Ge(100)-(2×1), with one H on each dimer atom, tetrakis(dimethylamido)hafnium adsorbed, 1.28 nm² cell
functional: r²SCAN+rVV10
remark: not checked against measurements
molecular ΔE_ads (negative for binding): -0.70 eV

clean TiN(100) surface, tricarbonyl(trimethylenemethane)ruthenium adsorbed on a full inhibitor layer of 1,3-dimethylimidazol-2-ylidene (bound by IMe → C5H7N2* + ½ H2; 3.4 per nm²), 1.78 nm² cell
functional: optB88-vdW//r²SCAN+rVV10
remark: not checked against measurements; its electronic state is in doubt
molecular ΔE_ads (negative for binding): -0.88 eV

Ru(0001), with a quarter layer of O in hcp hollows (2×2), bis(ethylcyclopentadienyl)ruthenium adsorbed on a full inhibitor layer of butanethiol (bound by BuSH → C4H9S* + ½ H2; 5.7 per nm²), 1.76 nm² cell
functional: r²SCAN+rVV10
remark: not checked against measurements
molecular ΔE_ads (negative for binding): -0.55 eV

bare Mo(110), tris(tert-butoxy)(hydroxy)silane adsorbed on a full inhibitor layer of butanethiol (bound by BuSH → C4H9S* + ½ H2; 5.9 per nm²), 1.54 nm² cell
functional: rev-vdW-DF2//r²SCAN+rVV10
remark: not checked against measurements
molecular ΔE_ads (negative for binding): -0.56 eV